InAl₂B₂As₅(0 1 0) surface in Cm (3.8 Å film) was studied in HISS, where its calculated energy gap equals 2.20 eV.
CaIn₂Te₄ in I422 was studied in HSE06, where its E_f equals -0.77 eV per atom.
Within WC, YbAl₂Ge₂ in P3̄m1 is found to have an electronic density of states near the Fermi level (within about 0.2 eV) of 1.167 states/eV per atom.
Within PBEsol, the (100) surface of Y4Ru3Ni in I4/mmm (11.9 Å film) is found to have a surface energy per unit area of 1.62 J/m2.
Within r2SCAN, As substituting for Te in CdHg3Se3Te in R3m (1 in 4) is found to have a unit-cell edge length a of 8.812 Å, a c-axis length of 10.83 Å, a doped-site bond distance d_avg, averaged over the 4 nearest neighbours of 2.564 Å and a relative change in mean atomic volume of -1.611 %.
CrRu₂(1 0 0) surface in C2/m (13.9 Å film) was studied in HSEsol, where its calculated energy gap equals 0.00 eV.
L12 MnPd₃(1 1 1) surface in Pm3̄m (11.1 Å film) was studied in HISS, where its net magnetic moment μ equals 1.36 μB/atom.
In₄P₃Sb(112̄0) surface in R3m (10.7 Å film) was studied in HSE06, where its electron affinity (EA) equals 3.85 eV.
Within EAM (force field), Fe3Al in Immm is found to have a Voigt–Reuss–Hill shear modulus of 72.83 GPa, an E_VRH of 187.3 GPa, an elastic tensor component C11 of 216.0 GPa, an elastic tensor component C12 of 110.5 GPa, an elastic tensor component C44 of 90.42 GPa and a ν (Hill average) of 0.286. Experiment gives Fe3Al (D03, Fm-3m) a Young's modulus of 141 GPa (298 K).
Within HSE06, a (100)-oriented film of Ca₄GeS₅ (about 9 Å thick (on the ordered crystal's own axes), with Zn for the outermost Ca) is found to have a calculated energy gap of 3.04 eV.
Within MACE-MPA-0 (machine-learned potential), Ti₄C₃O in Pm3̄m is found to have a B0 of 292 GPa.
Within r2SCAN, the (110) surface of HfCu2 in I4/mmm (6.9 Å film) is found to have a mean nearest-neighbour (NN) spacing of 2.624 Å, a film thickness (nucleus to nucleus) of 4.770 Å and a shortest interatomic distance of 2.583 Å.
Ta₃TiRu₄ in Im3̄m was studied in r2SCAN, where its electronic density of states near the Fermi level (within about 0.4 eV) equals 1.226 states/eV per atom.
La₂Ir₃NiP₄ in P4̄m2 was studied in r2SCAN, where its unit-cell edge length a equals 4.218 Å and its c-axis length equals 9.465 Å.
A neutral Ag-on-Pd antisite defect (next to 4 Ag and 8 Pd) in Pd₆NiAg in P4/mmm (32-atom cell, from the pure elements) was studied in HSE06 (remark: doubtful: it includes the strain energy of another functional's geometry), where its defect formation energy equals -0.46 eV.
Gd substituting for Y in YIrZn in P31m (1 in 9) was studied in HSE06, where its electronic density of states near the Fermi level (within about 0.4 eV) equals 0.383 states/eV per atom, its spin polarisation of the electronic states near the Fermi level equals 2.26 %, its net μ_spin per cell equals 7.115 μ_B and its largest on-site spin moment equals 7.082 μ_B.